First-principles data

- tetragonal Nb₂MoPb₅Te₂ in P4/mmm: r2SCAN+rVV10 total magnetic moment per atom 0.0 μ_B/atom
- tetragonal SrSnP₂ in I4̄2d: HSE06+D3 total magnetic moment per atom 0.0 μ_B/atom
- monoclinic Pd₅As₂Se₈ in C2/c: r2SCAN+rVV10 total magnetic moment per atom 0.0 μ_B/atom
- cubic CaPr₃Te₄ in Pm3̄m: r2SCAN+rVV10 (remark: 4f moments left out) total magnetic moment per atom 0.0 μ_B/atom
- Mg9Ni8O18 in P321: r2SCAN+U (remark: the magnetic order is undecided) total magnetic moment per atom 0.0 μ_B/atom
- orthorhombic Na₂CaTa₂Nb₂O₈ in Pbcm: r2SCAN total magnetic moment per atom 0.0 μ_B/atom
- rhombohedral BaPb₃Dy₂Ta₂O₁₂ in R3: r2SCAN (remark: 4f moments left out) total magnetic moment per atom 0.0 μ_B/atom
- orthorhombic Cd₃Zn₁₇O₂₀ in Pmm2: HSE06 total magnetic moment per atom 0.0 μ_B/atom
- tetragonal Sr₈MnGe in P4/nmm: r2SCAN total magnetic moment per atom 0.0 μ_B/atom
- rhombohedral ScNb₃O₆ in R32: r2SCAN total magnetic moment per atom 0.0 μ_B/atom
- testibiopalladite (PdSbTe): r2SCAN+rVV10 total magnetic moment per atom 0.0 μ_B/atom
- orthorhombic CoNiSiP in Pmc2₁: r2SCAN total magnetic moment per atom 0.0 μ_B/atom
- tetragonal InO in I4/mmm: revTPSS total magnetic moment per atom 0.0 μ_B/atom
- trigonal Mg₂TiN₂ in P3̄m1: r2SCAN+rVV10 total magnetic moment per atom 0.0 μ_B/atom
- trigonal CsFeAlH₆ in P312: r2SCAN+rVV10 total magnetic moment per atom 0.0 μ_B/atom
- tetragonal Ti₂Ni₂Cd in P4/mbm: r2SCAN total magnetic moment per atom 0.0 μ_B/atom
- trigonal TiNb₂S₆ in P3̄m1: vdW-DF3-opt2 total magnetic moment per atom 0.0 μ_B/atom
- Cs2KSbF6 in I4/m: rev-vdW-DF2 total magnetic moment per atom 0.0 μ_B/atom
- monoclinic Mg₆Pt₅H₇ in C2/m: r2SCAN total magnetic moment per atom 0.0 μ_B/atom
- ZnHfF6 in Fm-3m: PBE0 total magnetic moment per atom 0.0 μ_B/atom
- orthorhombic CuZnTiO₄ in Imma: r2SCAN total magnetic moment per atom 0.0 μ_B/atom
- Sc2O2S in P63/mmc: r2SCAN total magnetic moment per atom 0.0 μ_B/atom
- Be2B2O5 in Cmc21: r2SCAN total magnetic moment per atom 0.0 μ_B/atom
- cubic Ac₂Ge₂O₇ in Fd3̄m: r2SCAN total magnetic moment per atom 0.0 μ_B/atom